Compound & Symmetry & System & Theory & Theoretical band gap [eV] \\
\hline
InGaTe2 & R-3m & (11-20) surface, 4.2 Å film & PBEsol & 0.4 \\